First-principles data

Q: What does OFR2 give for LaZn2In (Fm-3m) (remark: doubtful: it includes the strain energy of another functional's geometry)?
A: The enthalpy of formation is -0.4 eV atom⁻¹.

Q: What does LDA give for AgPAsN (C2) (C2 order with 50% unlike pairs) (remark: doubtful: the cells may differ in a second way, such as a distortion that only some of them made, so their differences needn't come from the stated change)?
A: The density of electronic states g(E) within roughly 0.4 eV on either side of the Fermi level is 0.245 states/eV per atom.

Task: estimate the LDA result for HgMg2Zn2SeTe4 (Cm) (remark: doubtful: it includes the strain energy of another functional's geometry).
Answer: enthalpy of formation -0.5 eV atom⁻¹

Q: What does PBEsol give for Pb3SnTe4 (C2/m) (+1% biaxial strain in the (001) plane) (remark: doubtful)?
A: The mh* (harmonic average over directions) is 0.082 m0.

Task: estimate the LDA result for ordered PbS₀.₅Te₀.₅ (R3̄m) (38% unlike-species pairs, R3̄m ordering).
Answer: computed band gap 0.5 eV

Q: What does PBEsol+DMFT give for NbZr2Te3SSe2 (Cm)?
A: The largest long-lived d-shell local moment in the paramagnetic state is 0.271 μB, the maximum instantaneous local moment of a d shell is 1.730 μB and the m*/m_band is 1.113.

Task: estimate the WC result for FeCoNi6 (P4/mmm).
Answer: density of electronic states g(E) within roughly 0.2 eV on either side of the Fermi level 1.338 states/eV per atom, DOS spin polarization near EF -77.83 % and maximum atom-resolved spin moment 2.794 μB

Q: What does HSE06 give for CuGaO₆Si₂ (R3) (biaxially strained by +2% in the (0001) plane)?
A: The computed band gap is 2.2 eV.